Computed values

compound & case & theory & remark & distance of closest approach (at 1 eV) [Å] & distance of closest approach (at 3 eV) [Å] & distance of closest approach (at 10 eV) [Å] & distance of closest approach (at 30 eV) [Å] & distance of closest approach (at 100 eV) [Å] \\
\hline
an isolated pair of neutral La and Ta atoms & lowest electronic state found, head-on collision, by centre-of-mass energy & scalar-relativistic LDA & not checked against measurements; lacks spin-orbit coupling, which matters here & 1.833 & 1.779 & 1.660 & 1.486 & 1.237 \\